Simulation summary

crystal	symmetry	system	functional	remark	result
MnRh2In	P4/mmm	-2% biaxial strain in the (001) plane	DFT-r2SCAN	-	ε<sub>⊥</sub> (normal to the (001) plane) 2.208 %
Cd2 Mg1 Se4 Sn1	Imm2, #44	-	mBEEF	-	electronic density of states near the Fermi level (within about 0.2 eV) 0.065 states/eV per atom
As1 N1 O1	Cc, #9	-	DFT-PBEsol	-	elastic-constant Debye temperature T<sub>D</sub> 339.2 K
helium	Fm-3m, #225	-	r2SCAN+D3(BJ)	doubtful: two programs disagree under rVV10	electron effective mass m* 2.16 m_e